{"compound": "Hf4GaC2Te", "space_group": "Amm2", "method": "PBEsol", "mean atomic volume [Å³/atom]": 16.5}
{"compound": "Ta-Nb-W compound TaNbW4", "space_group": "P-3m1", "method": "PET-MAD-S 1.6 (machine-learned potential)", "mean atomic volume [Å³/atom]": 16.6}